Relaxed structures from a DFT study of Fe on Ge's site at the 30° Shockley partial in Ge (Fd-3m)

They can include metastable forms and reference structures, such as a clean host or a free molecule. Learned potentials proposed many of the starting structures, and made any amorphous part.

The defect in the perfect supercell (FeGe575, charge -1, net moment 5 μB), relaxed in r2SCAN:
576
Lattice="20.8635 -19.6703 0 20.8635 19.6703 0 0 0 16.0607" pbc="T T T"
Ge 20.863 -17.215 0
Ge 23.18 -16.395 0
Ge 16.227 -13.936 0
Ge 23.181 -13.936 0.001
Ge 18.545 -13.115 0
Ge 25.499 -13.116 0
Ge 11.591 -10.658 0
Ge 18.546 -10.656 0
Ge 25.501 -10.657 0
Ge 13.909 -9.837 0
Ge 20.864 -9.836 0
Ge 13.909 -7.379 0
Ge 20.864 -7.378 0
Ge 27.812 -7.377 0.007
Ge 9.272 -6.559 0
Ge 16.227 -6.558 0
Ge 23.181 -6.559 -0.001
Ge 9.272 -4.101 0
Ge 16.228 -4.099 0
Ge 23.184 -4.1 0
Ge 30.149 -4.11 -0.002
Ge 4.634 -3.281 0
Ge 11.59 -3.28 0
Ge 18.546 -3.279 0
Ge 4.636 -0.822 0
Ge 11.591 -0.821 0
Ge 18.546 -0.821 0
Ge 25.502 -0.824 0
Ge 32.45 -0.819 0.007
Ge 39.407 -0.826 -0.001
Ge 6.954 -0.002 0
Ge 13.909 0.001 0
Ge 20.864 -0.001 0
Ge 27.821 -0.006 -0.002
Ge 6.955 2.457 0
Ge 13.909 2.459 -0.001
Ge 20.863 2.458 0
Ge 27.819 2.453 0
Ge 34.773 2.454 0.001
Ge 9.273 3.279 0
Ge 16.227 3.28 -0.001
Ge 23.182 3.276 0
Ge 30.136 3.275 0
Ge 37.09 3.276 0
Ge 9.275 5.738 -0.001
Ge 23.18 5.735 -0.001
Ge 30.136 5.733 0
Ge 18.543 6.559 -0.001
Ge 25.499 6.554 0
Ge 32.454 6.553 0
Ge 25.499 9.013 0
Ge 20.859 9.835 0
Ge 27.817 9.833 0
Ge 13.916 9.854 0.012
Ge 27.818 12.291 0
Ge 16.211 13.098 0.011
Ge 23.179 13.111 0
Ge 23.18 15.57 -0.001
Ge 18.534 16.385 -0.001
Ge 20.86 19.666 0
Ge 19.703 -16.395 2.008
Ge 19.704 -13.936 2.008
Ge 26.661 -13.934 2.007
Ge 15.068 -13.115 2.008
Ge 22.021 -13.116 2.008
Ge 15.068 -10.657 2.008
Ge 22.023 -10.657 2.008
Ge 28.982 -10.653 2.005
Ge 10.431 -9.838 2.007
Ge 17.386 -9.836 2.008
Ge 24.34 -9.837 2.008
Ge 10.432 -7.379 2.007
Ge 17.386 -7.377 2.008
Ge 24.335 -7.378 2.01
Ge 31.302 -7.371 1.994
Ge 12.749 -6.558 2.007
Ge 19.705 -6.558 2.007
Ge 26.652 -6.56 2.011
Ge 33.631 -6.572 1.995
Ge 5.795 -4.101 2.007
Ge 12.75 -4.1 2.007
Ge 19.706 -4.1 2.007
Ge 26.662 -4.101 2.007
Ge 33.608 -4.11 1.994
Ge 8.113 -3.281 2.008
Ge 15.068 -3.279 2.007
Ge 22.024 -3.28 2.007
Ge 28.983 -3.286 2.001
Ge 35.927 -3.287 2.001
Ge 1.159 -0.823 2.007
Ge 8.114 -0.822 2.007
Ge 15.068 -0.82 2.007
Ge 22.023 -0.822 2.007
Ge 28.979 -0.826 2.007
Ge 35.929 -0.828 2.005
Ge 3.476 -0.002 2.008
Ge 10.431 -0.001 2.007
Ge 17.386 0 2.007
Ge 24.342 -0.003 2.007
Ge 31.294 0.003 2.011
Ge 38.246 -0.005 2.006
Ge 3.478 2.456 2.008
Ge 10.432 2.457 2.007
Ge 17.386 2.458 2.007
Ge 24.341 2.456 2.007
Ge 31.293 2.46 2.011
Ge 38.249 2.454 2.007
Ge 5.795 3.277 2.008
Ge 12.749 3.28 2.007
Ge 19.704 3.279 2.007
Ge 26.66 3.274 2.007
Ge 33.613 3.275 2.008
Ge 12.749 5.739 2.005
Ge 19.702 5.737 2.006
Ge 26.659 5.733 2.007
Ge 33.613 5.734 2.008
Ge 8.115 6.558 2.006
Ge 15.07 6.55 2.011
Ge 22.021 6.556 2.007
Ge 28.977 6.554 2.008
Ge 15.068 9.005 2.008
Ge 22.02 9.015 2.006
Ge 28.977 9.012 2.008
Ge 10.436 9.839 2
Ge 17.383 9.836 2.008
Ge 24.339 9.833 2.008
Ge 17.393 12.295 2.008
Ge 24.34 12.292 2.007
Ge 19.709 13.111 2.011
Ge 26.658 13.111 2.007
Ge 19.702 15.57 2.005
Ge 22.02 16.389 2.007
Ge 20.863 -17.215 4.015
Ge 23.181 -16.394 4.015
Ge 16.227 -13.937 4.016
Ge 23.182 -13.935 4.015
Ge 18.544 -13.116 4.016
Ge 25.5 -13.115 4.015
Ge 11.591 -10.658 4.015
Ge 18.545 -10.657 4.016
Ge 25.502 -10.656 4.015
Ge 13.909 -9.837 4.015
Ge 20.863 -9.837 4.016
Ge 27.821 -9.836 4.013
Ge 13.909 -7.378 4.015
Ge 20.861 -7.378 4.017
Ge 27.821 -7.377 4.014
Ge 9.273 -6.559 4.015
Ge 16.226 -6.557 4.015
Ge 23.178 -6.558 4.018
Ge 30.142 -6.562 4.006
Ge 9.273 -4.101 4.015
Ge 16.227 -4.099 4.015
Ge 23.183 -4.1 4.016
Ge 30.139 -4.103 4.013
Ge 37.086 -4.102 4.011
Ge 4.635 -3.28 4.015
Ge 11.59 -3.28 4.015
Ge 18.546 -3.28 4.014
Ge 25.502 -3.282 4.015
Ge 32.459 -3.287 4.007
Ge 4.636 -0.822 4.015
Ge 11.591 -0.821 4.015
Ge 18.546 -0.822 4.014
Ge 25.5 -0.823 4.015
Ge 32.453 -0.827 4.014
Ge 39.407 -0.824 4.014
Ge 6.954 -0.001 4.015
Ge 13.909 0 4.015
Ge 20.864 -0.001 4.015
Ge 27.82 -0.005 4.015
Ge 34.772 -0.006 4.013
Ge 6.955 2.457 4.015
Ge 13.909 2.459 4.015
Ge 20.863 2.457 4.015
Ge 27.818 2.454 4.016
Ge 34.772 2.453 4.015
Ge 9.273 3.279 4.015
Ge 16.229 3.274 4.017
Ge 23.182 3.276 4.015
Ge 30.135 3.278 4.018
Ge 37.089 3.275 4.015
Ge 9.274 5.738 4.014
Ge 16.228 5.731 4.017
Ge 23.181 5.735 4.014
Ge 30.135 5.736 4.017
Ge 11.592 6.559 4.014
Ge 18.545 6.557 4.015
Ge 25.5 6.554 4.015
Ge 32.454 6.554 4.016
Ge 11.591 9.018 4.011
Ge 18.544 9.015 4.014
Ge 25.5 9.013 4.015
Ge 13.911 9.835 4.013
Ge 20.863 9.834 4.016
Ge 27.817 9.833 4.015
Ge 13.905 12.295 4.015
Ge 20.868 12.293 4.017
Ge 27.819 12.291 4.014
Ge 16.226 13.109 4.013
Ge 23.185 13.111 4.017
Ge 23.181 15.57 4.015
Ge 18.542 16.387 4.014
Ge 20.861 19.667 4.015
Ge 19.703 -16.395 6.023
Ge 19.704 -13.936 6.023
Ge 26.661 -13.934 6.023
Ge 15.067 -13.116 6.023
Ge 22.022 -13.115 6.023
Ge 15.068 -10.657 6.023
Ge 22.023 -10.657 6.023
Ge 28.98 -10.654 6.023
Ge 10.431 -9.837 6.023
Ge 17.385 -9.836 6.023
Ge 24.342 -9.837 6.023
Ge 10.432 -7.379 6.023
Ge 17.384 -7.378 6.023
Ge 24.342 -7.378 6.023
Ge 31.295 -7.376 6.022
Ge 12.749 -6.558 6.023
Ge 19.701 -6.558 6.023
Ge 26.662 -6.56 6.023
Ge 33.615 -6.561 6.022
Ge 5.796 -4.1 6.023
Ge 12.75 -4.1 6.023
Ge 19.704 -4.099 6.023
Ge 26.662 -4.101 6.022
Ge 33.611 -4.102 6.022
Ge 8.114 -3.28 6.023
Ge 15.067 -3.279 6.023
Ge 22.023 -3.28 6.023
Ge 28.982 -3.285 6.022
Ge 35.93 -3.285 6.023
Ge 1.158 -0.822 6.023
Ge 8.114 -0.822 6.023
Ge 15.068 -0.82 6.023
Ge 22.022 -0.821 6.023
Ge 28.978 -0.826 6.023
Ge 35.929 -0.826 6.023
Ge 3.476 -0.002 6.023
Ge 10.432 0 6.023
Ge 17.388 -0.004 6.023
Ge 24.341 -0.003 6.022
Ge 31.297 -0.006 6.023
Ge 38.247 -0.005 6.023
Ge 3.478 2.457 6.023
Ge 10.432 2.458 6.023
Ge 17.388 2.452 6.022
Ge 24.34 2.456 6.023
Ge 31.295 2.453 6.023
Ge 38.249 2.454 6.023
Ge 5.795 3.277 6.023
Ge 12.75 3.28 6.022
Ge 19.705 3.277 6.023
Ge 26.659 3.275 6.023
Ge 33.613 3.274 6.023
Ge 12.749 5.739 6.022
Ge 19.704 5.736 6.022
Ge 26.658 5.734 6.023
Ge 33.613 5.733 6.023
Ge 8.115 6.558 6.023
Ge 15.068 6.557 6.022
Ge 22.023 6.555 6.023
Ge 28.975 6.557 6.023
Ge 15.065 9.016 6.022
Ge 22.023 9.014 6.023
Ge 28.976 9.015 6.023
Ge 10.435 9.835 6.023
Ge 17.384 9.835 6.022
Ge 24.342 9.833 6.023
Ge 17.384 12.295 6.023
Ge 24.346 12.291 6.023
Ge 19.704 13.111 6.022
Ge 26.663 13.111 6.023
Ge 19.702 15.57 6.023
Ge 22.02 16.389 6.023
Ge 20.863 -17.215 8.03
Ge 23.181 -16.394 8.03
Ge 16.227 -13.937 8.03
Ge 23.182 -13.935 8.03
Ge 18.544 -13.116 8.03
Ge 25.5 -13.115 8.031
Ge 11.591 -10.658 8.03
Ge 18.545 -10.657 8.03
Ge 25.502 -10.656 8.031
Ge 13.908 -9.837 8.031
Ge 20.863 -9.837 8.03
Ge 27.82 -9.836 8.032
Ge 13.908 -7.378 8.031
Ge 20.861 -7.378 8.029
Ge 27.821 -7.377 8.031
Ge 9.273 -6.559 8.031
Ge 16.226 -6.557 8.031
Ge 23.178 -6.559 8.028
Ge 30.142 -6.562 8.037
Ge 9.272 -4.101 8.031
Ge 16.227 -4.099 8.031
Ge 23.183 -4.1 8.03
Ge 30.139 -4.103 8.032
Ge 37.086 -4.102 8.034
Ge 4.636 -3.281 8.03
Ge 11.59 -3.28 8.03
Ge 18.546 -3.28 8.031
Ge 25.502 -3.282 8.03
Ge 32.459 -3.286 8.037
Ge 4.636 -0.822 8.03
Ge 11.591 -0.821 8.03
Ge 18.546 -0.822 8.031
Ge 25.5 -0.823 8.03
Ge 32.453 -0.827 8.032
Ge 39.407 -0.824 8.031
Ge 6.954 -0.001 8.03
Ge 13.909 0 8.03
Ge 20.864 -0.001 8.031
Ge 27.82 -0.006 8.031
Ge 34.772 -0.006 8.032
Ge 6.955 2.457 8.03
Ge 13.909 2.459 8.03
Ge 20.863 2.457 8.031
Ge 27.818 2.454 8.03
Ge 34.772 2.453 8.031
Ge 9.273 3.279 8.03
Ge 16.229 3.274 8.028
Ge 23.182 3.276 8.031
Ge 30.135 3.278 8.028
Ge 37.089 3.275 8.031
Ge 9.274 5.738 8.031
Ge 16.228 5.731 8.027
Ge 23.181 5.735 8.031
Ge 30.135 5.736 8.029
Ge 11.592 6.56 8.031
Ge 18.545 6.557 8.029
Ge 25.5 6.554 8.031
Ge 32.454 6.554 8.03
Ge 11.591 9.019 8.034
Ge 18.544 9.016 8.03
Ge 25.5 9.013 8.031
Ge 13.911 9.836 8.032
Ge 20.863 9.834 8.029
Ge 27.817 9.834 8.031
Ge 13.904 12.295 8.029
Ge 20.868 12.293 8.027
Ge 27.819 12.292 8.032
Ge 16.225 13.109 8.032
Ge 23.185 13.111 8.028
Ge 23.181 15.57 8.03
Ge 18.541 16.387 8.031
Ge 20.861 19.667 8.03
Ge 19.703 -16.395 10.038
Ge 19.704 -13.936 10.038
Ge 26.661 -13.934 10.038
Ge 15.067 -13.115 10.038
Ge 22.021 -13.116 10.038
Ge 15.068 -10.657 10.038
Ge 22.022 -10.657 10.038
Ge 28.982 -10.653 10.04
Ge 10.431 -9.838 10.038
Ge 17.386 -9.836 10.038
Ge 24.34 -9.838 10.038
Ge 10.432 -7.379 10.039
Ge 17.386 -7.377 10.038
Ge 24.336 -7.379 10.035
Ge 31.302 -7.37 10.05
Ge 12.749 -6.558 10.039
Ge 19.704 -6.558 10.038
Ge 26.652 -6.56 10.035
Ge 33.632 -6.573 10.05
Ge 5.794 -4.101 10.038
Ge 12.75 -4.099 10.038
Ge 19.705 -4.1 10.038
Ge 26.662 -4.101 10.038
Ge 33.607 -4.111 10.05
Ge 8.112 -3.281 10.038
Ge 15.067 -3.278 10.038
Ge 22.024 -3.28 10.038
Ge 28.983 -3.286 10.044
Ge 35.925 -3.288 10.045
Ge 1.158 -0.822 10.038
Ge 8.113 -0.822 10.038
Ge 15.068 -0.82 10.038
Ge 22.023 -0.822 10.038
Ge 28.979 -0.826 10.038
Ge 35.929 -0.829 10.04
Ge 3.476 -0.002 10.038
Ge 10.431 -0.001 10.038
Ge 17.386 0 10.038
Ge 24.342 -0.003 10.039
Ge 31.294 0.003 10.035
Ge 38.246 -0.005 10.039
Ge 3.478 2.457 10.038
Ge 10.432 2.458 10.038
Ge 17.386 2.458 10.038
Ge 24.341 2.455 10.038
Ge 31.293 2.459 10.035
Ge 38.249 2.454 10.038
Ge 5.795 3.278 10.038
Ge 12.749 3.28 10.038
Ge 19.704 3.279 10.038
Ge 26.66 3.275 10.038
Ge 33.613 3.276 10.038
Ge 12.749 5.739 10.04
Ge 19.703 5.737 10.039
Ge 26.659 5.733 10.038
Ge 33.613 5.734 10.038
Ge 8.115 6.559 10.039
Ge 15.07 6.55 10.033
Ge 22.021 6.556 10.038
Ge 28.977 6.554 10.038
Ge 15.068 9.006 10.036
Ge 22.02 9.015 10.039
Ge 28.977 9.013 10.038
Ge 10.436 9.84 10.045
Ge 17.384 9.835 10.036
Ge 24.339 9.833 10.038
Ge 17.393 12.295 10.037
Ge 24.34 12.291 10.039
Ge 19.709 13.111 10.033
Ge 26.658 13.111 10.038
Ge 19.702 15.569 10.039
Ge 22.02 16.389 10.038
Ge 20.863 -17.214 12.046
Ge 23.181 -16.394 12.045
Ge 16.227 -13.936 12.046
Ge 23.182 -13.935 12.045
Ge 18.545 -13.115 12.046
Ge 25.499 -13.115 12.045
Ge 11.591 -10.658 12.046
Ge 18.546 -10.656 12.046
Ge 25.501 -10.656 12.045
Ge 13.909 -9.837 12.046
Ge 20.863 -9.837 12.046
Ge 27.818 -9.835 12.047
Ge 13.909 -7.378 12.046
Ge 20.863 -7.378 12.046
Ge 27.814 -7.376 12.038
Ge 9.272 -6.559 12.046
Ge 16.226 -6.558 12.046
Ge 23.181 -6.559 12.046
Ge 9.272 -4.101 12.046
Ge 16.227 -4.099 12.046
Ge 23.184 -4.1 12.046
Ge 30.149 -4.11 12.046
Ge 4.634 -3.281 12.046
Ge 11.59 -3.279 12.046
Ge 18.546 -3.279 12.046
Ge 25.503 -3.283 12.047
Ge 4.635 -0.823 12.046
Ge 11.591 -0.821 12.046
Ge 18.546 -0.821 12.046
Ge 25.502 -0.824 12.046
Ge 32.45 -0.82 12.039
Ge 39.407 -0.824 12.046
Ge 6.953 -0.002 12.046
Ge 13.908 0.001 12.046
Ge 20.864 -0.001 12.046
Ge 27.821 -0.005 12.047
Ge 34.77 -0.004 12.047
Ge 6.955 2.456 12.045
Ge 13.908 2.46 12.046
Ge 20.863 2.458 12.046
Ge 27.819 2.453 12.046
Ge 34.773 2.454 12.045
Ge 9.272 3.279 12.045
Ge 16.227 3.28 12.046
Ge 23.182 3.277 12.046
Ge 30.136 3.276 12.046
Ge 37.09 3.276 12.046
Ge 9.274 5.737 12.046
Ge 16.225 5.738 12.046
Ge 23.18 5.735 12.046
Ge 30.136 5.734 12.046
Ge 11.591 6.566 12.047
Ge 18.543 6.559 12.045
Ge 25.499 6.554 12.046
Ge 32.454 6.554 12.046
Ge 18.54 9.018 12.047
Ge 25.499 9.013 12.046
Ge 20.859 9.834 12.045
Ge 27.817 9.833 12.046
Ge 13.916 9.852 12.032
Ge 20.86 12.293 12.046
Ge 27.818 12.291 12.046
Ge 16.212 13.099 12.033
Ge 23.179 13.111 12.046
Ge 23.179 15.569 12.046
Ge 18.536 16.386 12.046
Ge 20.861 19.667 12.046
Ge 30.133 -6.572 12.065
Ge 37.083 -4.109 12.055
Ge 32.466 -3.275 12.066
Ge 11.596 9.025 12.055
Ge 13.888 12.307 12.087
Ge 19.707 -16.39 14.053
Ge 19.706 -13.932 14.053
Ge 26.655 -13.941 14.053
Ge 15.067 -13.116 14.053
Ge 22.024 -13.113 14.053
Ge 15.068 -10.657 14.053
Ge 22.024 -10.655 14.053
Ge 28.975 -10.666 14.053
Ge 10.431 -9.838 14.053
Ge 17.386 -9.836 14.053
Ge 24.342 -9.836 14.053
Ge 31.279 -9.819 14.052
Ge 10.432 -7.379 14.053
Ge 17.386 -7.378 14.053
Ge 24.343 -7.377 14.053
Ge 31.336 -7.365 14.053
Ge 12.749 -6.558 14.053
Ge 19.704 -6.558 14.053
Ge 26.661 -6.561 14.053
Fe 33.609 -6.56 14.052
Ge 5.794 -4.101 14.053
Ge 12.75 -4.1 14.053
Ge 19.705 -4.1 14.053
Ge 26.666 -4.102 14.053
Ge 33.614 -4.148 14.053
Ge 8.112 -3.28 14.053
Ge 15.068 -3.279 14.053
Ge 22.024 -3.281 14.053
Ge 28.987 -3.288 14.053
Ge 35.909 -3.273 14.052
Ge 1.156 -0.825 14.053
Ge 8.114 -0.822 14.053
Ge 15.068 -0.82 14.053
Ge 22.024 -0.822 14.053
Ge 28.981 -0.829 14.053
Ge 35.938 -0.818 14.053
Ge 3.474 -0.005 14.053
Ge 10.431 0 14.053
Ge 17.386 0 14.053
Ge 24.343 -0.003 14.053
Ge 31.298 -0.004 14.053
Ge 38.252 0.004 14.054
Ge 3.474 2.453 14.053
Ge 10.432 2.459 14.053
Ge 17.386 2.458 14.053
Ge 24.341 2.455 14.053
Ge 31.295 2.454 14.053
Ge 38.254 2.461 14.053
Ge 5.792 3.272 14.053
Ge 12.749 3.282 14.053
Ge 19.704 3.279 14.053
Ge 26.66 3.275 14.053
Ge 33.613 3.274 14.053
Ge 12.75 5.741 14.053
Ge 19.702 5.738 14.053
Ge 26.658 5.733 14.053
Ge 33.614 5.732 14.053
Ge 8.107 6.549 14.053
Ge 15.066 6.567 14.052
Ge 22.021 6.556 14.053
Ge 28.977 6.554 14.053
Ge 15.055 9.026 14.053
Ge 22.02 9.015 14.053
Ge 28.977 9.013 14.053
Ge 17.376 9.84 14.053
Ge 24.339 9.833 14.053
Ge 17.371 12.299 14.052
Ge 24.34 12.292 14.053
Ge 19.693 13.109 14.052
Ge 26.658 13.111 14.053
Ge 19.698 15.568 14.053
Ge 22.017 16.387 14.053
Ge 30.131 -6.572 16.041
Ge 32.465 -3.273 16.04
Ge 11.597 9.027 16.05
Ge 13.886 12.309 16.017
Ge 27.818 -9.836 16.058
Ge 37.08 -4.11 16.051
Ge 25.503 -3.283 16.059
Ge 34.771 -0.003 16.059
Ge 16.224 5.739 16.058
Ge 11.591 6.568 16.059
Ge 18.54 9.018 16.058
Ge 20.86 12.294 16.059
